{"compound": "PF adsorbed on Ni/Si-terminated NiSi(010) (axes b < a < c)", "method": "optB88-vdW//rev-vdW-DF2", "remark": "the same calculation in rev-vdW-DF2 missed its lab check", "formation energy (against HF(g), PH3(g) and H2(g)) [eV]": -1.63}
{"compound": "amorphous form of Ga2O3", "system": "Ga atom (bonded to 5 O; to 4 O without the defect; 3.41 Å from the defect) at an O vacancy holding two H (charge 0; as two H on metals; the missing O was bonded to 3 Ga; nearest metals Ga at 1.6 Å, Ga at 1.8 Å, Ga at 2.7 Å, Ga at 2.8 Å and Ga at 3.4 Å)", "method": "r²SCAN", "remark": "such values missed their lab check; a learned potential made the glass", "quadrupole coupling C_Q of ⁷¹Ga [MHz]": 20.0, "field-gradient asymmetry η": 0.24}